{"formula": "amorphous ternary oxide containing indium and zinc in a mole ratio of 1 to 3", "case": "Zn atom (bonded to 3 O at 1.91 to 1.95 Å), defect-free quenched configuration #3", "xc": "LAK on r2SCAN geometries", "remark": "such values missed their lab check; a learned potential made the glass", "⁶⁷Zn NMR quadrupolar coupling parameter C_Q [MHz]": 46.5}
{"formula": "InGaZnO4 with an amorphous structure", "case": "Zn atom (neighbours O at 1.84, 1.90 and 1.94 Å; nearest metal Ga at 2.76 Å; 2.76 Å from the defect) at an O vacancy (charge +2; the missing O was bonded to 1 Ga and 2 Zn; nearest metals Zn at 2.6 Å, Zn at 2.8 Å, Zn at 2.9 Å, Ga at 2.9 Å and Ga at 3.5 Å)", "xc": "DFT (r2SCAN)", "remark": "such values missed their lab check; a learned potential made the glass", "⁶⁷Zn NMR quadrupolar coupling parameter C_Q [MHz]": 51.9, "η (EFG)": 0.50}
{"formula": "a-InGaZnO (In:Ga:Zn = 2:2:1)", "case": "Zn atom (bonded to 4 O; 2.70 Å from the defect) at interstitial H (charge -1; as a hydroxyl; nearest metals Ga at 2.7 Å, Zn at 2.7 Å, In at 2.9 Å, In at 2.9 Å and In at 3.1 Å)", "xc": "DFT (r2SCAN)", "remark": "such values missed their lab check; a learned potential made the glass; metals trap two of the electrons, and in HSE06 such forms are almost never as stable as charge +1", "⁶⁷Zn NMR quadrupolar coupling parameter C_Q [MHz]": 15.8, "η (EFG)": 0.37}
{"formula": "amorphous ternary oxide containing gallium and zinc in a mole ratio of 1 to 2", "case": "Zn atom (bonded to 5 O at 1.90 to 2.40 Å), defect-free quenched configuration #1", "xc": "HSE06 on r2SCAN geometries", "remark": "such values missed their lab check; a learned potential made the glass", "⁶⁷Zn NMR quadrupolar coupling parameter C_Q [MHz]": -23.3}
{"formula": "a-InGaZnO (In:Ga:Zn = 1:1:4)", "case": "Zn atom (with a share of the trapped electrons; neighbours O at 1.92 and 1.97 Å; nearest metal Zn at 2.39 Å; 1.49 Å from the defect) at an O vacancy (charge 0; the missing O was bonded to 4 Zn; nearest metals Zn at 1.5 Å, Zn at 1.8 Å, Zn at 1.9 Å, Zn at 2.8 Å and Zn at 3.3 Å)", "xc": "LAK on r2SCAN geometries", "remark": "such values missed their lab check; a learned potential made the glass", "⁶⁷Zn NMR quadrupolar coupling parameter C_Q [MHz]": 37.6, "η (EFG)": 0.63}
{"formula": "a-InGaZnO (In:Ga:Zn = 1:1:2)", "case": "Zn atom (neighbours O at 1.93, 1.98, 2.00 and 2.02 Å; nearest metal In at 2.99 Å; 2.81 Å from the defect) at interstitial H (charge +1; as a hydroxyl; nearest metals Zn at 2.6 Å, In at 2.6 Å, In at 2.8 Å, Zn at 2.8 Å and Ga at 3.0 Å)", "xc": "LAK on r2SCAN geometries", "remark": "such values missed their lab check; a learned potential made the glass", "⁶⁷Zn NMR quadrupolar coupling parameter C_Q [MHz]": 27.8, "η (EFG)": 0.30}
{"formula": "amorphous ternary oxide containing indium and zinc in a mole ratio of 1 to 2", "case": "Zn atom (bonded to 4 O at 1.88 to 2.05 Å), defect-free quenched configuration #2", "xc": "DFT (r2SCAN)", "remark": "such values missed their lab check; a learned potential made the glass", "⁶⁷Zn NMR quadrupolar coupling parameter C_Q [MHz]": -26.3, "η (EFG)": 0.56}
{"formula": "a-InGaZnO (In:Ga:Zn = 5:1:3)", "case": "Zn atom (bonded to 5 O at 2.01 to 2.25 Å), defect-free quenched configuration #3", "xc": "HSE06 on r2SCAN geometries", "remark": "such values missed their lab check; a learned potential made the glass", "⁶⁷Zn NMR quadrupolar coupling parameter C_Q [MHz]": -10.7}
{"formula": "a-InGaZnO (In:Ga:Zn = 4:2:3)", "case": "Zn atom (bonded to 3 O at 1.87 to 1.95 Å), defect-free quenched configuration #3", "xc": "HSE06 on r2SCAN geometries", "remark": "such values missed their lab check; a learned potential made the glass", "⁶⁷Zn NMR quadrupolar coupling parameter C_Q [MHz]": 53.7}
{"formula": "a-InGaZnO (In:Ga:Zn = 3:1:2)", "case": "Zn atom (bonded to 4 O at 1.88 to 2.02 Å), defect-free quenched configuration #5", "xc": "LAK on r2SCAN geometries", "remark": "such values missed their lab check; a learned potential made the glass; the sign means little, as η is near 1", "⁶⁷Zn NMR quadrupolar coupling parameter C_Q [MHz]": 16.2}
{"formula": "amorphous ternary oxide containing gallium and zinc in a mole ratio of 5 to 1", "case": "Zn atom (bonded to 3 O and 1 H; to 4 O without the defect; 1.84 Å from the defect) at an O vacancy holding one H (charge +1; as H on metal; the missing O was bonded to 2 Ga and 2 Zn; nearest metals Ga at 1.9 Å, Zn at 2.0 Å, Zn at 2.3 Å, Ga at 2.4 Å and Ga at 3.2 Å)", "xc": "HSE06 on r2SCAN geometries", "remark": "such values missed their lab check; a learned potential made the glass", "⁶⁷Zn NMR quadrupolar coupling parameter C_Q [MHz]": 39.1}
{"formula": "amorphous ternary oxide containing gallium and zinc in a mole ratio of 1 to 1", "case": "Zn atom (bonded to 4 O; 2.81 Å from the defect) at an O vacancy holding two H (charge +2; as one H on metal and a hydroxyl; the missing O was bonded to 2 Ga and 1 Zn; nearest metals Ga at 1.7 Å, Ga at 2.1 Å, Zn at 2.2 Å, Zn at 3.3 Å and Zn at 3.5 Å)", "xc": "LAK on r2SCAN geometries", "remark": "such values missed their lab check; a learned potential made the glass", "⁶⁷Zn NMR quadrupolar coupling parameter C_Q [MHz]": 31.5}
{"formula": "amorphous ternary oxide containing indium and zinc in a mole ratio of 1 to 1", "case": "Zn atom (bonded to 4 O at 1.93 to 2.04 Å), defect-free quenched configuration #3", "xc": "DFT (r2SCAN)", "remark": "such values missed their lab check; a learned potential made the glass", "⁶⁷Zn NMR quadrupolar coupling parameter C_Q [MHz]": -16.1, "η (EFG)": 0.37}
{"formula": "a-InGaZnO (In:Ga:Zn = 1:3:6)", "case": "Zn atom (bonded to 4 O at 1.92 to 1.99 Å), defect-free quenched configuration #1", "xc": "HSE06 on r2SCAN geometries", "remark": "such values missed their lab check; a learned potential made the glass", "⁶⁷Zn NMR quadrupolar coupling parameter C_Q [MHz]": 25.5}
{"formula": "amorphous In-Ga-Zn oxide (In:Ga:Zn = 1:3:2)", "case": "Zn atom (bonded to 4 O at 1.97 to 2.04 Å), defect-free, quenched sample 7", "xc": "LAK on r2SCAN geometries", "remark": "such values missed their lab check; a learned potential made the glass", "⁶⁷Zn NMR quadrupolar coupling parameter C_Q [MHz]": 40.6}
{"formula": "amorphous In-Ga-Zn oxide (In:Ga:Zn = 2:1:3)", "case": "Zn atom (bonded to 4 O; 3.85 Å from the defect) at an O vacancy (charge +2; the missing O was bonded to 2 In, 1 Ga and 1 Zn; nearest metals In at 2.4 Å, In at 2.5 Å, Zn at 2.6 Å, Ga at 2.8 Å and Zn at 2.9 Å)", "xc": "LAK on r2SCAN geometries", "remark": "such values missed their lab check; a learned potential made the glass", "⁶⁷Zn NMR quadrupolar coupling parameter C_Q [MHz]": 26.1}